First-principles data

When beta-Ga<sub>2</sub>O<sub>3</sub> (C2/m) is calculated with hybrid DFT (HSE06) (remark: or more), the smallest HSE06 direct gap between the first and second conduction bands near the band edge is 3 eV.
When Mg2SnGeP4 (I-4) (carriers: electrons) is calculated with hybrid DFT (HSE06), the smallest HSE06 direct gap between the first and second conduction bands near the band edge is 0.13 eV and the minimum vertical separation between the two lowest conduction bands near the CBM (HSE06, up to 5 eV) is 0.13 eV.
When BaPb(BO3)2 (R-3) is calculated with hybrid DFT (HSE06) (remark: or more), the smallest HSE06 direct gap between the first and second conduction bands near the band edge is 3 eV.
When monoclinic ordered In<sub>0.5</sub>Ga<sub>1.5</sub>O<sub>3</sub> (Cm) is calculated with hybrid DFT (HSE06) (remark: or more), the smallest HSE06 direct gap between the first and second conduction bands near the band edge is 3 eV.
When tetragonal AgZn<sub>2</sub>BO<sub>4</sub> (I-42m) is calculated with hybrid DFT (HSE06) (remark: or more), the smallest HSE06 direct gap between the first and second conduction bands near the band edge is 3 eV.
We ran hybrid DFT (HSE06) on lime (CaO) (remark: or more) and found that its smallest HSE06 direct gap between the first and second conduction bands near the band edge is 3 eV.
We ran hybrid DFT (HSE06) on MgCd2O3 (Cmc21) (remark: or more) and found that its smallest HSE06 direct gap between the first and second conduction bands near the band edge is 3 eV.